Simulation summary

formula & space group & system & theory & remark & result \\
\hline
triclinic Ca$_2$Ni$_2$OF$_{11}$ & No. 1 & dopants close together & r²SCAN+rVV10 & - & cell spin magnetic moment 2 μ_B; largest atomic spin magnetic moment 0.858 μ_B; binding energy E$_b$ of the defect pair (negative for attraction) -0.010 eV \\
orthorhombic MgHg$_2$S$_3$(010) & No. 44 & 12.3 Å thick & DFT (LDA) & - & surface energy σ 0.38 J m⁻² \\
tetragonal Rh$_4$Pt$_5$Zn(110) & No. 123 & 3.9 Å thick & TM & - & calculated band gap 0.00 eV \\
monoclinic Nb$_6$Mo$_5$Ge & No. 12 & neutral Ge-on-Mo antisite defect (site 2 of 3), 24-atom supercell, elemental reference states & hybrid DFT (HSE06) & doubtful: it includes the strain energy of another functional's geometry & E$_f$ -0.42 eV \\